the La₂Pd₄P₃ (1 0 0) surface in #119 (8.3 Å thick film) was studied in mBEEF (remark: doubtful: it includes the strain energy of another functional's geometry), where its surface energy γ equals 1.21 J/m².
the Cu₂CdSiS₂Se₂ (1 1 0) surface in #42 (8.3 Å thick film) was studied in r2SCAN, where its surface energy γ equals 0.68 J/m².
The (010) surface of Pb3Sn2S5 in C2/m (8.2 Å film) was studied in HSE06, where its surface energy γ equals 0.14 J/m².
Within vdW-DF-C09, the (10-10) surface of Hf2ZrMo3N6 in P-62m (13.2 Å film) (remark: doubtful: it includes the strain energy of another functional's geometry) is found to have a surface energy γ of 2.74 J/m².
the Ba₆IrPt (11-20) surface in #148 (7.6 Å thick film) was studied in r²SCAN+SOC (remark: doubtful: it includes the strain energy of another functional's geometry), where its surface energy γ equals 0.45 J/m².
The (110) surface of WPd2Ag in P4/mmm (5.9 Å film) was studied in HSE12s (remark: doubtful: it includes the strain energy of another functional's geometry), where its surface energy γ equals 1.74 J/m².
Within HSE06, the Rh₂Pd₇ (10-10) surface in #162 (12.3 Å thick film) (remark: doubtful: it includes the strain energy of another functional's geometry) is found to have a surface energy γ of 1.74 J/m².
Within HSE06, the manganese aluminum (1 0 1) surface in #123 (12.8 Å thick film) (remark: doubtful: it includes the strain energy of another functional's geometry) is found to have a surface energy γ of 1.22 J/m².
the SrGaTaO₅ (0 1 0) surface in #15 (9.2 Å thick film) was studied in HSE06, where its surface energy γ equals 2.30 J/m².
Within r²SCAN+rVV10, the (010) surface of TiPtGe2 in Pmc21 (12.9 Å film) (remark: doubtful: it includes the strain energy of another functional's geometry) is found to have a surface energy γ of 1.66 J/m².
the Hf₃MoRu₂ (1 1 0) surface in #123 (11.4 Å thick film) was studied in PBEsol, where its surface energy γ equals 2.55 J/m².
Within HSE06, the (10-10) surface of Hf4In2BN in P-3m1 (11.5 Å film) (remark: doubtful: it includes the strain energy of another functional's geometry) is found to have a surface energy γ of 2.36 J/m².